First-principles data

Zr5Co4Cu [P4/mmm] by DFT-r2SCAN -> ΔE_f -0.15 eV/atom